Calculated properties

Within HSE12, orthorhombic Pt$_2$AuZn [Pmm2] (fixed Pt$_2$CuZn cell) is found to have a calculated energy band gap of 0.00 eV.